Simulation summary

bare Mo(110), bis(cyclopentadienyl)dihydridomolybdenum adsorbed on a full inhibitor layer of aniline (bound by aniline → C6H6N* + ½ H2; 2.6 per nm²), less one molecule per cell,, 1.54 nm² cell by rev-vdW-DF2//r²SCAN+rVV10 (remark: not checked against measurements) → molecular adsorption energy (negative if bound) -1.93 eV
pristine (001) facet of m-HfO2, surface Hf atom (bonded to 4 O, and to 2 F of the adsorbate; 0.8 Å below the adsorbate-free surface's top heavy atom) beside reacted WF6 (split into F5OW (with O from the slab, on Hf) and F (on Hf)), coverage 0.95 per nm² by r²SCAN+rVV10 (remark: the surface is metastable, as it has a lower form; other products may be lower) → shortest bond length Hf-O 1.91 Å, longest bond length Hf-O 2.15 Å, shortest bond length Hf-F (to the adsorbate) 2.10 Å, longest bond length Hf-F (to the adsorbate) 2.31 Å
β-Ga2O3 in C2/m, C on O's site next to interstitial H, charge +3, on the O site with 3 Ga at 1.84 to 1.94 Å, atom: C with 1 H at 1.09 Å, 2 O at 1.46 Å and 1 Ga at 2.00 Å, part of the defect by r²SCAN ΔSCF (remark: such values missed their lab check) → initial-state part of the C 1s shift (relative to interstitial C at charge +4) -3.90 eV
the reaction Ru(Cp)* → Ru(cyclo[CCHCHCHCH])* + H* on Ru(10-15) by harmonic transition-state theory on RPBE//rev-vdW-DF2 (remark: the barrier may be far too high, as the path may not begin at the reactant's lowest pose) → log10 of the forward rate constant in s⁻¹ (200 °C) 4.3, log10 of the forward rate constant in s⁻¹ (300 °C) 5.9, log10 of the forward rate constant in s⁻¹ (400 °C) 7.0, log10 of the backward rate constant in s⁻¹ (300 °C, per site at unit coverages) 6.7
sinoite (disilicon dinitride oxide), F_{O}-V_{N} associate, charge -1, spin 1/2, about C1 symmetry by r²SCAN on HSE06 geometries → net spin on all the F atoms 0.02 electrons, net spin on all the N atoms 0.20 electrons, net spin on all the O atoms 0.04 electrons, net spin on all the Si atoms 0.74 electrons
IGZO in R3m, point defect Au_{Zn}, in the growth that favours it most, with chemical potentials relative to the elements of 0 eV for Au and -2.18 eV for Zn by r²SCAN with HSE06 band edges (remark: not checked against measurements) → formation energy with Fermi level at valence band top (charge +2) 0.07 eV, formation energy with Fermi level at valence band top (charge +1) 0.75 eV, formation energy with Fermi level at valence band top (charge 0) 2.79 eV, formation energy with Fermi level at valence band top (charge -1) 5.22 eV, formation energy with Fermi level in mid gap 2.26 eV
isolated Ar⁰–Ga⁰ atom pair, lowest electronic state found, head-on collision, by centre-of-mass energy by scalar-relativistic ωB97M-V (remark: not checked against measurements) → distance of closest approach (at 1 eV) 2.263 Å, distance of closest approach (at 3 eV) 1.929 Å, distance of closest approach (at 10 eV) 1.580 Å, distance of closest approach (at 30 eV) 1.288 Å, distance of closest approach (at 100 eV) 0.978 Å, distance of closest approach (at 300 eV) 0.723 Å
the transition state for diffusion of O into the Ir(111) surface, the most weakly bound atom of an adsorbed layer of 10.3 O atoms/nm² (6 per cell), with the others left on the surface, between its most stable site up to 2.15 Å deep and that 2.15 to 4.3 Å deep by rev-vdW-DF2 → height of O above the clean surface's top atoms -3.18 Å, distance from O to the nearest Ir 1.89 Å, distance from O to the nearest other O of the layer 5.00 Å, Bader charge of O -0.83 e
gaseous V(O)Me3⁻, doublet, anion of: trimethyloxovanadium by ωB97X-D3(BJ) → V-O distance 1.598 Å, shortest V-C distance (center to ligand) 2.090 Å, longest V-C distance (center to ligand) 2.115 Å, smallest C-V-C angle 101 degrees, largest C-V-C angle 112 degrees, smallest C-V-O angle 106 degrees
gaseous Mo(C2H4)(CO), name: carbonyl(ethylene)molybdenum by ωB97M-V//ωB97X-D3(BJ) (remark: a ground state's spin is unsure) → Mo 4d share of the orbital emptied by vertical ionization 61 %, Mo 5s share of the orbital emptied by vertical ionization 32 %, C 2p share of the orbital emptied by vertical ionization 4 %, root-mean-square radius of the orbital emptied by vertical ionization 1.6 Å
Si(100)-(2×1) slab fully H-capped at the dimers, one H per dimer atom, etch step H(g) → H (on its neighbour Si), with the surface's Si-Si parted (the first reaction of H• near the Si-Si dimer bond of (*O)(*Si)(*SiH)SiH; O inserted in one of its back bonds), 1.18 nm² cell by HSE06-D3(BJ)//r²SCAN+rVV10 with a ωB97M-V cluster correction (remark: not checked against measurements) → reaction energy (from the separated reactants to the product) -0.91 eV
interstitial Pt in amorphous Ta50Si20N30, relaxed from the largest voids, mean over sites by PBEsol on r²SCAN geometries (remark: not checked against measurements; a learned potential made the glass; the glass settled further at some sites) → solution energy (against bulk Pt) -0.45 eV